the AlI3* → AlI2* + I* step on Al-terminated Al3Ti(110) at a CH3CH(CH3)O precoverage of 3.6 nm⁻² (1.4 nm² cell) was studied in rev-vdW-DF2 (remark: the saddle has no imaginary mode on a rigid slab; the layer rearranges into a higher form than its reference, and a lower one may exist), where its Al-I distance in the transition state (breaking bond) equals 3.04 Å, its net Bader charge on the adsorbate in the transition state equals -0.93 e and its zero-point correction to the forward barrier equals 0.01 eV.
the reaction Al(dmap)I* → Al(dmap)* + I* on Al/Cu-terminated η2-CuAl(001) (axes b < c < a) (dmap: 1-dimethylamino-2-propoxide) was studied in rev-vdW-DF2 (remark: the saddle has no imaginary mode on a rigid slab), where its Al-I distance in the transition state (breaking bond) equals 3.20 Å, its net Bader charge on the adsorbate in the transition state equals -0.30 e and its zero-point correction to the forward barrier equals 0.00 eV.